## NdGa₂Sb (space group P4/mmm)
SevenNet-l3i5 (machine-learned potential) results
volume: 23.8 Å³ per atom

## BeCd₃S₂Se₂ (space group R3m)
PET-OMAD-S (machine-learned potential) results
shear modulus (Hill average): 15.39 GPa
Young's modulus (Hill average): 42.46 GPa
elastic constant C11: 72.00 GPa
elastic constant C12: 48.67 GPa
elastic constant C13: 43.83 GPa
elastic constant C33: 120.4 GPa